{"formula": "bare Ru(0001)", "case": "reaction Ru(EtCp)2 → C14H17Ru* + H* (by C-H scission; Ru(EtCp)2 = bis(ethylcyclopentadienyl)ruthenium) at a full inhibitor layer of benzoic acid (bound by PhCOOH → C7H5O2* + ½ H2; 1.9 per nm²), less one molecule per cell,, 1.57 nm² cell, gas at 10 Pa", "xc": "transition-state theory on rev-vdW-DF2//r2SCAN+rVV10", "remark": "not checked against measurements; an unconfirmed saddle; the inhibitors move aside, over an unknown barrier; with estimated vibrations", "Arrhenius activation energy of the reaction from the adsorbed state at 250 °C [eV]": 0.99, "lg(k/s⁻¹) for the reaction starting from the adsorbed state, 250 °C": 3.6, "log10 of the reactive sticking probability at 250 °C": 0.0}
{"formula": "TiN (100), bare", "case": "reaction [C6H13S]* + Mo(CO)6 → [C6H13S]Mo(CO)5* + CO at a full inhibitor layer of hexanethiol (bound by HexSH → C6H13S* + ½ H2; 5.6 per nm²), less one molecule per cell,, 1.78 nm² cell, gas at 10 Pa", "xc": "transition-state theory on optB88-vdW//r2SCAN+rVV10", "remark": "not checked against measurements; a higher saddle may lie on the way; from a constrained structure, not a true saddle; with estimated vibrations", "Arrhenius activation energy of the reaction from the adsorbed state at 250 °C [eV]": 2.99, "lg(k/s⁻¹) for the reaction starting from the adsorbed state, 250 °C": -18.2, "log10 of the reactive sticking probability at 250 °C": -28.8}